Simulation summary

Crystal & System & Functional & Remark & Result \\
\hline
clean diamond(001)-2×1 & neutral Al atom on C's site, 1.01 nm² cell & rev-vdW-DF2//r2SCAN+rVV10 & r2SCAN+rVV10 missed its lab check; includes a rearrangement of the surface; its electronic state is in doubt & segregation energy from the ninth atomic layer to the third atomic layer (under a dimer row) (negative if favourable) -5.13 eV; segregation energy from the ninth atomic layer to the fourth atomic layer (under a dimer row) (negative if favourable) -0.41 eV \\
clean As-terminated Si(001)-(2×1) & neutral Al atom on Si's site, slab model with a 2.36 nm² lateral cell & HSE06-D3(BJ)//r2SCAN+rVV10 & r2SCAN+rVV10 missed its lab check; includes a rearrangement of the surface; its electronic state is in doubt & segregation energy from the ninth atomic layer to the third atomic layer (under a dimer row) (negative if favourable) 0.10 eV \\